Na2Pt2Ge (C2/c)
functional: r2SCAN meta-GGA
middle principal plasma frequency normalised by the highest: 0.55
α_sol (flat surface): 51 %
daylight transmittance at a film thickness of 10 nm: 30 %
quasi-static Q_LSPR (−ε_1/ε_2) at 633 nm: 0.00
optical reflectance for 633 nm light: 46 %
difference in %R between polarizations (λ = 633 nm): 18 points